pristine RuAl (110) facet, surface Al atom (bonded to 6 Ru and 4 Al, and to Hf of the adsorbate; 0.1 Å above the adsorbate-free surface's top heavy atom) beside intact adsorbed HfCp(NMe2)3, adsorbed at an areal density of 1.00/nm² / r²SCAN+rVV10 (remark: partly dissociated, with a bond stretched by over 18%; at best metastable, as a reacted form is lower) / d$_{min}$(Al–Ru): 2.58 Å / longest Al-Ru bond distance: 2.65 Å / minimum Al–Al bond length: 2.93 Å / largest bonded Al–Al distance: 3.01 Å / substrate–adsorbate bond distance d(Al–Hf): 2.94 Å